First-principles data

At the optB88-vdW//rev-vdW-DF2 level, the reaction HCl* → Cl* + H* on Al-terminated θ-CuAl2(001) precovered with 9.6 Cl per nm² (surface cell area 1.46 nm²) (remark: the same calculation in rev-vdW-DF2 missed its lab check on clean surfaces' barriers; the surface itself rearranges; the layer has a lower arrangement that the search missed; may include a further rebuilding of the surface) shows an Ea from the adsorbed reactant of 0.61 eV.
At the rev-vdW-DF2 level, *NH3 → *NH2 + *H over Rh(111) (remark: this method missed its lab check) shows an Ea from the adsorbed reactant of 1.37 eV and an energy of the activated complex relative to the reactant in the gas phase of 0.23 eV.